Computed values

Q: What does r²SCAN on r²SCAN+rVV10 geometries give for a surface Mo atom (bonded to 10 Mo, and to N and Si of the adsorbate; 0.1 Å above the adsorbate-free surface's top heavy atom) beside reacted SiMe2(NMe2)2 (split into C5H15N2Si (on Mo) and CH3 (on Mo)) on bare Mo(110) surface (coverage 0.89 per nm²) (remark: other products may be lower)?
A: The Bader effective charge of molybdenum in the ground state is 0.22 e and the Bader atomic charge q(Mo) in the core-hole final state, hole charge counted is -0.24 e.